DFT results

When the (11-20) face of norsethite BaMgC2O6 [R-3m, #166] (7.5 Å slab) is calculated with PBE0@PBE, the E_vac − E_CBM is 1.7 eV.